Simulation summary

* Ni(111) slab with an adatom, reaction Ni(tfac)* → Ni(tfac)(g) (tfac = trifluoroacetylacetonate) at the added Ni atom (originally bonded to 3 Ni), 1.30 nm² slab cell: rev-vdW-DF2//r2SCAN+rVV10 (remark: not checked against measurements) desorption energy of the etch product 2.70 eV